DFT results

At the r2SCAN on HSE06 geometries level, a manganese-on-hafnium substitution in monoclinic HfO<sub>2</sub> (P2<sub>1</sub>/c) (charge 0, spin 3/2, about C1 symmetry, nucleus: O with 1 Mn at 1.93 Å and 2 Hf at 2.14 to 2.19 Å, 1.93 Å from the atom with the most spin) shows a ¹⁷O C<sub>Q</sub> of -5.34 MHz and a spin density integrated over the atom's Voronoi cell of 0.014 electrons.
At the r2SCAN on HSE06 geometries level, a hydrogen–phosphorus defect pair (H<sub>i</sub>–P<sub>Si</sub>) in α-quartz SiO<sub>2</sub> (P3<sub>2</sub>21) (charge -1, spin 1/2, about C1 symmetry, nucleus: O with 1 Si at 1.59 Å and 1 P at 1.77 Å, 1.77 Å from the atom with the most spin) (remark: this charge is never the stable one) shows a ¹⁷O C<sub>Q</sub> of -6.61 MHz and a spin density integrated over the atom's Voronoi cell of 0.098 electrons.